DFT results

- W-doped MgZnO2 (Pmc2₁), 6.25% W_Zn, 1.3×10²¹ cm⁻³, ordered alloy, periodic array of neutral dopants, at the undoped r2SCAN lattice, site symmetry 1, no spin-orbit coupling: HSE06 on r²SCAN geometries (remark: not checked against measurements; another form is close in energy, and other methods may prefer it) mean energy of the lowest minority-spin W d level in the conduction band (above the valence band edge) 5.52 eV, bottom of the lowest minority-spin W d level in the conduction band (above the valence band edge) 5.21 eV, top of the lowest minority-spin W d level in the conduction band (above the valence band edge) 5.75 eV, filling of the lowest minority-spin W d level in the conduction band 0.0 %, share on W of the lowest minority-spin W d level in the conduction band 69 %